At the HSE06 + spin-orbit coupling level, In3AsSe3 (Pmn21) shows an intrinsic electron or hole concentration at 600 K of 1.3e+15 cm^-3 and an intrinsic electron or hole concentration at 900 K of 6.3e+16 cm^-3.